{"compound": "RhPt2Ga2", "space_group": "Cmmm", "method": "PBEsol", "volume [Å³ per atom]": 14.6}